Computed values

Crystal, Space group, Case, Method, Result
SnAt2, -, "sheet, bilayer, parallel stacking, At over At", r2SCAN+rVV10, bilayer E_bind per unit area 0.131 J m-2
MoSi2-type Ti2Zn, -, -, PBEsol+SOC, density of states within about 0.4 eV of the Fermi energy 0.904 states/eV per atom
ZrNi2SiGe, I4mm, 1 + 1 superlattice, SevenNet-l3i5 (machine-learned potential), Debye temperature derived from elastic moduli 344.3 K
YPt2Ge, P63/mmc, -, PBEsol, mean atomic volume 18.2 A^3/atom